DFT results

compound & symmetry & method & remark & net magnetic moment [μB per atom] \\
\hline
RaLaTi2O6 & Pm-3m & r²SCAN+rVV10 & - & 0.0 \\
cubic Mn$_{2}$Pd$_{6}$B & Fm$\bar{3}$m, #225 & DFT-r2SCAN & - & 1.0 \\
triclinic Mg$_{4}$Sn$_{5}$O$_{14}$ & P$\bar{1}$, #2 & DFT-r2SCAN & - & 0.0 \\
In2TeSe2 & I41md & r²SCAN+rVV10 & - & 0.0 \\
trigonal CaIr$_{2}$P$_{2}$ & P3$_{2}$21, #154 & DFT-r2SCAN & - & 0.0 \\
CuSc7O12 & R3 & DFT-r2SCAN & the magnetic order is undecided & 0.1 \\
monoclinic ordered Hf$_{0.25}$Zr$_{0.75}$SnO$_{3}$ & Pc, #7 & DFT-r2SCAN & - & 0.0 \\
monoclinic TiSi$_{39}$C$_{40}$ & Pm, #6 & OFR2 & - & 0.0 \\
Ca2FeAlO6 & P21/c & DFT-r2SCAN & - & 0.0 \\
tetragonal VOsBe$_{2}$ & I4/mmm, #139 & DFT-r2SCAN & - & 0.0 \\
trigonal Co$_{2}$TeO$_{6}$ & P$\bar{3}$1m, #162 & r²SCAN+U & - & 0.0 \\
Ga3AlN4 & Cmc21 & r²SCAN+rVV10 & - & 0.0 \\
triclinic Cs$_{18}$Br$_{19}$ & P$\bar{1}$, #2 & r²SCAN+rVV10 & - & 0.0 \\
cubic Sr$_{3}$SbBr$_{3}$ & I4$_{1}$32, #214 & r²SCAN+rVV10 & - & 0.0 \\
YPt8Cu4 & I4/mmm & DFT-r2SCAN & - & 0.0 \\
orthorhombic BaAl$_{2}$O$_{4}$ & P2$_{1}$2$_{1}$2$_{1}$, #19 & DFT-r2SCAN & - & 0.0 \\
trigonal Hf$_{3}$In$_{2}$N$_{2}$ & P$\bar{3}$m1, #164 & DFT-r2SCAN & - & 0.0 \\
BaFeSi4O10 & P4/ncc & r²SCAN+U & the magnetic order is undecided & 0.2 \\
Fe8VO3(PO4)(P2O7)3 & P1 & r²SCAN+U & - & 0.0 \\
monoclinic CsPd$_{2}$As$_{2}$ & C2/m, #12 & DFT-PBEsol & - & 0.0 \\
tetragonal WO$_{3}$ & I$\bar{4}$2d, #122 & DFT-r2SCAN & - & 0.0 \\
monoclinic Rb$_{6}$BaCa$_{4}$Zr$_{3}$O$_{14}$ & C2, #5 & DFT-r2SCAN & - & 0.0 \\
monoclinic LaHfF$_{7}$ & P2$_{1}$/c, #14 & DFT-r2SCAN & - & 0.0 \\
rhombohedral Sr$_{2}$BiI & R$\bar{3}$m, #166 & r²SCAN+rVV10 & - & 0.0 \\
trigonal Ga$_{2}$CrTe$_{4}$ & P$\bar{3}$m1, #164 & r²SCAN+rVV10 & the magnetic order is undecided & 0.5 \\
CuGa7Ti8O28 & P1 & DFT-HSE06 & - & 0.0 \\
rhombohedral Ag$_{16}$AuTa$_{15}$O$_{48}$ & R$\bar{3}$, #148 & r²SCANh & - & 0.0 \\
monoclinic Ni$_{5}$Al$_{2}$O$_{8}$ & C2/m, #12 & r²SCAN+U & - & 0.1 \\
InGaBr3 & Pc & r²SCANh & - & 0.0 \\
monoclinic Cu$_{2}$CdSiTe$_{2}$S$_{2}$ & C2, #5 & DFT-HSE06 & - & 0.0 \\
orthorhombic BaGa$_{2}$Te$_{4}$ & Cccm, #66 & r²SCAN+rVV10 & - & 0.0 \\
orthorhombic AgSc$_{23}$Te$_{12}$S$_{24}$ & Pmm2, #25 & HSEsol & - & 0.0 \\